Crystal; Symmetry; Case; Method; Energy relative to the Cmc21 order with 33% unlike pairs [meV/atom]
MgZn2O3; Cmc21; Cmc21 order with 44% unlike pairs; DFT-PBE; -1.439